| Formula | Symmetry | System | Functional | Remark | Result |
|---|---|---|---|---|---|
| Co2Fe3Ni | P3m1, #156 | - | PET-OMat-S (machine-learned potential) | not the ground state | volume 10.9 Å³ per atom |
| HgIn2PbCl4 | C2/m | Cd substituting for In, 1 in 6 | AM05 | - | substitution energy 0.70 eV |
| P3S4Sc8 | C2/m, #12 | neutral vacancy on the S sublattice (V_S) (site 3 of 3), 30-atom cell, from the pure elements | DFT-PBEsol | - | formation enthalpy 4.34 eV |
| LiS2Y(100) surface | I41/amd, #141 | 10.8 Å film | DFT-HSE06 | - | conduction band minimum below the vacuum level 2.91 eV |
| Ni2PdPt2Ru | I-4m2, #119 | - | HSE12 | - | spin polarization ratio near the Fermi energy -11.14 %; max. atomic spin moment m_s 2.145 μ_B |
| MgPd5Al4 | P4/mmm | (110) surface, 8.6 Å film | DFT-r2SCAN | - | E_vac − E_F 4.63 eV |
| Ba2O4V | Fmmm, #69 | - | DFT-r2SCAN | - | mass density 6.093 g/cm^3; nearest-neighbor distance averaged over all atoms 2.164 angstrom; average nearest-neighbor distance around Ba (CN = 9) 2.791 angstrom |
| Sn2Ta(11-20) surface | P6222, #180 | 6.2 Å film | DFT-PBEsol | - | electronic density of states near the Fermi level (within about 0.2 eV) 1.004 states/eV per atom |
| ordered Hf0.5Ti0.5GeSe4 | I-4, #82 | - | WC | doubtful: it includes the strain energy of another functional's geometry | ΔH_mix relative to HfGeSe4 (I41/a) and TiGeSe4 (I41/a) 3.223 meV per atom |
| CsFS2Th | P21/m, #11 | - | DFT-PBEsol | - | θ_D from elastic constants 156.1 K |
| TiIr2In | P4/mmm | (110) surface, 4.2 Å film | DFT-r2SCAN | - | E_vac − E_F 4.61 eV |
| Ba2LiO6Ru | Fm-3m, #225 | Ag at the Li position (Ag_Li), 1 in 4 | PBEsol+DMFT | - | maximum PM-phase persistent d-shell moment 1.123 μ_B; max. d-shell μ_inst 1.930 μ_B |
| L12 Co3Ti | Pm-3m, #221 | - | PBEsol+DMFT | - | maximum PM-phase persistent d-shell moment 0.373 μ_B; max. d-shell μ_inst 1.617 μ_B |
| HfSe6SnZr | - | 2D sheet | HISS | - | conduction band minimum below the vacuum level 5.67 eV |
| ordered HgSe0.6Te0.4(010) surface | Imm2, #44 | 11.1 Å film | r2SCAN+D4 | - | surface formation energy 0.30 J/m2 |
| PdPt14Ru | P4/mmm, #123 | neutral vacancy on the Pt sublattice (V_Pt) (site 1 of 5), 32-atom cell, from the pure elements | r2SCAN+SOC | doubtful: it includes the strain energy of another functional's geometry | formation enthalpy 0.52 eV |
| Al3As2In3P4 | P3m1, #156 | Si at the P position (Si_P) (site 4 of 4), 1 in 12 | r2SCAN+D3(BJ) | doubtful | M_tot per cell 0.000 μ_B; max. atomic spin moment m_s 0.000 μ_B |
| ordered Mn2IrRh2PtAl1.5Ga0.5 | Fmm2, #42 | - | WC | doubtful: it includes the strain energy of another functional's geometry | ΔH_mix relative to Mn2IrRh2PtAl2 (P-4m2) and Mn2IrRh2PtGa2 (P-4m2) -0.643 meV per atom |
| ordered Cs0.2Rb0.8F(010) surface | C2/m, #12 | 8.0 Å film | DFT-HSE06 | - | calculated E_gap 5.99 eV |
| BaInPtZn | R3m, #160 | - | MACE-MPA-0 (machine-learned potential) | - | frequency of the lowest Γ-point optical mode (negative values denote imaginary frequencies) 60.41 cm^-1 |
| F6SrVZn | P312, #149 | neutral Cu interstitial defect (Cu_i), 27-atom cell | DFT-HSE06 | doubtful: the k-mesh, or the interpolation on it, may be too coarse | calculated ε(lowest unoccupied) − ε(highest occupied) 0.078 eV |
| Ge2O7Sc2 | P21/c, #14 | - | rigid-ion Morse (force field) | - | volume 12.5 Å³ per atom |
| NOZr6 | R-3, #148 | S at the N position (S_N), 1 in 4 | SevenNet-0 (machine-learned potential) | - | substitution energy 0.96 eV |
| VPt4 | I4/m | - | PET-OMat-S (machine-learned potential) | - | volume 15.0 Å³ per atom |